Simulation summary

r2SCAN run on Mn3CoSi4 (R3), interstitial Si (remark: with the framework broken) finished: E_b of one added Si atom = -2.48 eV
r2SCAN run on Cr5N6 (P63/mcm, #193), interstitial Si atom (remark: may include the filling of a band) finished: E_b of one added Si atom = 0.49 eV